Computed values

r²SCAN+rVV10//rev-vdW-DF2 predicts that the reaction CCH2CH2CCCHCHC* + O* → CCHCH2CCCHCHC* + OH* on Ru(0001) (remark: the same calculation in rev-vdW-DF2 missed its lab check) has a barrier height from the separately adsorbed reactants of 1.80 eV.

optB88-vdW//rev-vdW-DF2 predicts that the reaction Mo(EtCp)2* + O* → Mo(EtCp)* + cyclo[C(CH2CH3)(O)CHCHCHCH]* on Mo(110) (remark: the same calculation in rev-vdW-DF2 missed its lab check; the saddle is only one stage's, and another may be higher; a lower path, on which other bonds change too, may exist; DFT didn't follow the whole path) has a barrier height from the separately adsorbed reactants of 2.83 eV.